{"formula": "splitting of surface-bound SiH₃CH₃ into surface-bound SiH₂CH₃ and H on the Ni/Si-terminated (111) face of NiSi already carrying 2.6 PF₃ adsorbates per square nanometer", "case": "slab cell with a surface area of 1.16 nm²", "xc": "harmonic transition-state theory on RPBE//rev-vdW-DF2", "remark": "the layer rearranges into a higher form than its reference, and a lower one may exist", "log10 of the reverse rate coefficient in s⁻¹ per surface site at 300 °C, for unit coverages of the reacting species": -1.6}
{"formula": "scission of surface-bound CH₃OH into surface-bound CH₃ and OH on Ru(101̄5) predosed with O to 8.9 atoms/nm²", "case": "slab cell with a surface area of 1.35 nm²", "xc": "harmonic transition-state theory on optB88-vdW//rev-vdW-DF2", "remark": "the same calculation in rev-vdW-DF2 missed its lab check on clean surfaces' barriers; the layer rearranges into a higher form than its reference, and a lower one may exist; the search may have missed a lower arrangement of the layer", "log10 of the reverse rate coefficient in s⁻¹ per surface site at 300 °C, for unit coverages of the reacting species": -1.1}
{"formula": "surface reaction H₂O₂_ads → OOH_ads + H_ads on Rh(111) with 9.9 × 10¹⁴ cm⁻² of preadsorbed CO", "case": "slab cell with a surface area of 1.01 nm²", "xc": "harmonic transition-state theory on rev-vdW-DF2", "remark": "this method missed its lab check on clean surfaces' barriers; an adsorbed state may be short-lived", "log10 of the reverse rate coefficient in s⁻¹ per surface site at 300 °C, for unit coverages of the reacting species": 8.3}
{"formula": "dissociation of adsorbed H₂ into 2 adsorbed H atoms on Mo(110) at an EtCp coverage of 2.3 nm⁻²", "case": "slab cell with a surface area of 1.75 nm²", "xc": "harmonic transition-state theory on r2SCAN+rVV10//rev-vdW-DF2", "remark": "the same calculation in rev-vdW-DF2 missed its lab check on clean surfaces' barriers; the saddle has no imaginary mode on a rigid slab; the saddle is mainly another motion than the bond's breaking", "log10 of the reverse rate coefficient in s⁻¹ per surface site at 300 °C, for unit coverages of the reacting species": 0.1, "log10 of the reactive sticking coefficient at 300 °C, neglecting site blocking by the layer": -0.2}
{"formula": "reaction Ir(PF3)* → Ir* + PF3* on Si-terminated IrSi(011) (axes b < a < c) precovered with 10.2 P per nm²", "case": "slab cell with a surface area of 1.57 nm²", "xc": "harmonic transition-state theory on rev-vdW-DF2", "remark": "this method missed its lab check on clean surfaces' barriers; the surface itself rearranges; the layer rearranges into a higher form than its reference, and a lower one may exist; an adsorbed state may be short-lived", "log10 of the reverse rate coefficient in s⁻¹ per surface site at 300 °C, for unit coverages of the reacting species": 10.9}
{"formula": "the reaction Ni(tmeda)Cl* + Al(CH3)3Cl* → Ni(tmeda)(CH3)Cl* + Al(CH3)2Cl* on Al-terminated Ni2Al3(10-11)", "case": "tmeda: tetramethylethylenediamine", "xc": "harmonic transition-state theory on RPBE//rev-vdW-DF2", "remark": "a bond is so stretched that an adsorbate may be little more than its pieces", "log10 of the reverse rate coefficient in s⁻¹ per surface site at 300 °C, for unit coverages of the reacting species": 3.1}
{"formula": "I loss from SiI₃* to give SiI₂* and I* on the Si-terminated (101̄1) facet of hexagonal-phase MoSi₂", "xc": "harmonic transition-state theory on r2SCAN+rVV10//rev-vdW-DF2", "remark": "the same calculation in rev-vdW-DF2 missed its lab check on barriers; the surface itself rearranges; further bonds break past the saddle", "log10 of the reverse rate coefficient in s⁻¹ per surface site at 300 °C, for unit coverages of the reacting species": 4.8}
{"formula": "O₃* dissociating to O₂* + O* on Ir(111) at 2.5 Me-amd/nm²", "case": "1.61 nm² cell, Me-amd: N,N'-dimethylacetamidinate", "xc": "harmonic transition-state theory on optB88-vdW//rev-vdW-DF2", "remark": "the same calculation in rev-vdW-DF2 missed its lab check on clean surfaces' barriers; an adsorbed state may be short-lived; no saddle was found on the path; may be too fast, as any rise to the separated fragments isn't counted", "log10 of the reverse rate coefficient in s⁻¹ per surface site at 300 °C, for unit coverages of the reacting species": -5.2}
{"formula": "the reaction HfCp2Cl2* + SiI3* → HfCp2Cl* + SiClI3* on Si-terminated HfSi(210) (axes b < c < a)", "xc": "harmonic transition-state theory on RPBE//rev-vdW-DF2", "remark": "an adsorbate has partly split; a pose with a barely broken bond is lower; only an estimate, as no saddle converged", "log10 of the reverse rate coefficient in s⁻¹ per surface site at 300 °C, for unit coverages of the reacting species": 10.6}
{"formula": "the reaction SiH2I2* → SiH2I* + I* on Si-terminated CoSi2(111) precovered with 2.7 Me-amd per nm²", "case": "1.49 nm² cell, Me-amd: N,N'-dimethylacetamidinate", "xc": "harmonic transition-state theory on optB88-vdW//rev-vdW-DF2", "remark": "the same calculation in rev-vdW-DF2 missed its lab check on clean surfaces' barriers; the layer rearranges into a lower form than its reference; an adsorbed state may be short-lived; the layer has a lower arrangement that the search missed; the barrier may be too low, as DFT didn't follow the whole path", "log10 of the reverse rate coefficient in s⁻¹ per surface site at 300 °C, for unit coverages of the reacting species": -3.8}
{"formula": "reaction Pt(MeCp)* → Pt(cyclo[C(CH2)CHCHCHCH])* + H* on Pt(111)", "xc": "harmonic transition-state theory on rev-vdW-DF2", "remark": "this method missed its lab check on barriers; an adsorbate's ring lies on the surface, and has nearly left its metal; the barrier may be too low, as DFT didn't follow the whole path", "log10 of the reverse rate coefficient in s⁻¹ per surface site at 300 °C, for unit coverages of the reacting species": 5.9}
{"formula": "decomposition of adsorbed CH₃C to adsorbed CH₃ and adsorbed atomic carbon on Al/Co-terminated CoAl(110)", "xc": "harmonic transition-state theory on optB88-vdW//rev-vdW-DF2", "remark": "the same calculation in rev-vdW-DF2 missed its lab check on barriers", "log10 of the reverse rate coefficient in s⁻¹ per surface site at 300 °C, for unit coverages of the reacting species": 3.6}